Calculated properties

Formula  System  Functional  Remark  Result
O vacancy near the HfO$_2$/Ga-terminated GaAs(001) interface  3.5 Å into the amorphous HfO2 from interface 2, the lower cation-terminated (001) face of GaAs against HfO2, at a site bonded to 2 Hf  hybrid DFT (HSE06)  one site in one model  net spin moment (charge state 0) 0.00 μB; shortest distance across the vacancy, Hf-Hf (charge state 0) 3.34 Å
As dangling bond (backed by two Ga and one In) with Se in place of the As near the interface of Al2O3 on In0.5Ga0.5As(110)  0.6 Å from interface 1 into the In$_{0.5}$Ga$_{0.5}$As, whose upper (110) face abuts Al$_2$O$_3$  hybrid DFT (HSE06)  one site in one model  net spin moment (charge state +1) 1 μB; length of the Se atom's shortest bond, to Ga (charge state +1) 2.463 Å; intrinsic atomic orbital (IAO) charge of the Se atom (charge state +1) -0.22 e; largest Hirshfeld spin of one atom, on As (charge state +1) 0.68 μB